Task: estimate the mBEEF result for CdY$_2$Ag (P4/mmm, tetragonal).
Answer: electronic density of states near the Fermi level (within about 0.2 eV) 0.697 states/eV per atom and ⟨v$_F$⟩ 4.048 10⁵ m/s

Q: What does r2SCAN+rVV10 give for Sc$_2$HfZn (P4/mmm, tetragonal)?
A: The electronic density of states near the Fermi level (within about 0.2 eV) is 0.909 states/eV per atom and the ⟨v$_F$⟩ is 2.469 10⁵ m/s.

Task: estimate the r²SCAN result for YPdAg$_4$ (R3m, rhombohedral).
Answer: electronic density of states near the Fermi level (within about 0.2 eV) 0.534 states/eV per atom

Task: estimate the AM05 result for Pb$_4$SiGe$_3$ (P3m1, trigonal) (-2.25% equibiaxial strain in (10$\bar{1}$0)).
Answer: electronic density of states near the Fermi level (within about 0.2 eV) 0.150 states/eV per atom, strain energy E$_s$ 8.656 meV per atom and mean in-plane stress σ$_∥$ (positive = tensile) -1.988 GPa

Task: estimate the AM05 result for Z phase (NbCrN) (+4.5% [100]/[001] shear strain).
Answer: electronic density of states near the Fermi level (within about 0.2 eV) 0.396 states/eV per atom, strain energy E$_s$ 8.421 meV per atom and shear component of the stress tensor 5.439 GPa

Q: What does HSE give for MgSc2Ta (Cmmm)?
A: The electronic density of states near the Fermi level (within about 0.2 eV) is 0.774 states/eV per atom and the ⟨v$_F$⟩ is 2.924 10⁵ m/s.

Q: What does r²SCAN give for YRhIn$_2$ (Cmcm, orthorhombic) (+0.8% equibiaxial strain in (100))?
A: The electronic density of states near the Fermi level (within about 0.2 eV) is 0.535 states/eV per atom, the strain energy E$_s$ is 0.915 meV per atom and the mean in-plane stress σ$_∥$ (positive = tensile) is 0.730 GPa.

Task: estimate the HISS result for MgAuZn2Se4 (I-42m).
Answer: electronic density of states near the Fermi level (within about 0.2 eV) 0.489 states/eV per atom

Task: estimate the HSE result for L12 NbIr$_3$ (+3% strain along [110], no Poisson relaxation).
Answer: electronic density of states near the Fermi level (within about 0.2 eV) 0.248 states/eV per atom, ⟨v$_F$⟩ 7.925 10⁵ m/s, strain energy E$_s$ 26.28 meV per atom and axial stress under uniaxial loading (tensile positive) 18.27 GPa

Q: What does r²SCAN give for LaPtAs (I4$_1$md, tetragonal) ((110) biaxial strain, ε$_∥$ = +3%, ε$_⊥$ = 0)?
A: The electronic density of states near the Fermi level (within about 0.2 eV) is 0.423 states/eV per atom, the strain energy E$_s$ is 30.85 meV per atom and the mean in-plane stress σ$_∥$ (positive = tensile) is 6.679 GPa.

Task: estimate the HSE result for La$_2$CCl (R$\bar{3}$m, rhombohedral).
Answer: electronic density of states near the Fermi level (within about 0.2 eV) 0.349 states/eV per atom and ⟨v$_F$⟩ 5.559 10⁵ m/s

Q: What does r²SCAN give for SrMgCu$_2$Zn$_2$ (P$\bar{3}$m1, trigonal)?
A: The electronic density of states near the Fermi level (within about 0.2 eV) is 0.428 states/eV per atom.